Computed values

SCAN predicts that Mn_Hf in C11b Hf2Cu (substituted fraction x = 1/18) (remark: doubtful: it includes the strain energy of another functional's geometry) has a substitutional energy of 0.81 eV.

GGA-PBE predicts that Ga_Rh in B2 rhodium aluminide (substituted fraction x = 1/16) has a substitutional energy of 3.00 eV.

GGA-PBE predicts that Sb_Si in beta-silicon carbide (substituted fraction x = 1/27) (remark: doubtful: it includes the strain energy of another functional's geometry) has a substitutional energy of 3.91 eV.

PBE+D3(BJ) gives Te_Cl in SiPCl [#1] (substituted fraction x = 1/10) a substitutional energy of 1.56 eV.